Crystal & Space group & Theory & Result \\
\hline
C8H18Cu3N12O6S2 & P-1 & r2SCAN+rVV10 & elastic modulus c24 0.9 GPa; elastic modulus c25 1.4 GPa; elastic modulus c26 5.5 GPa; elastic modulus c34 -0.5 GPa; elastic modulus c35 6.3 GPa; elastic modulus c36 -2.1 GPa \\
CaRuSi2 & P21/m & r²SCAN & elastic modulus c11 214 GPa; elastic modulus c12 71.6 GPa; elastic modulus c13 73.8 GPa; elastic modulus c22 180 GPa; elastic modulus c23 83.2 GPa; elastic modulus c33 197 GPa \\
Au4Ca3P2 & C2/m & r²SCAN & elastic modulus c44 31.6 GPa; elastic modulus c55 45.0 GPa; elastic modulus c66 29.6 GPa; elastic modulus c15 -19.1 GPa; elastic modulus c25 -28.2 GPa; elastic modulus c35 -19.9 GPa \\
BaAl4O7 & C2/c & r²SCAN & elastic modulus c11 169 GPa; elastic modulus c12 73.7 GPa; elastic modulus c13 65.7 GPa; elastic modulus c22 196 GPa; elastic modulus c23 56.5 GPa; elastic modulus c33 214 GPa \\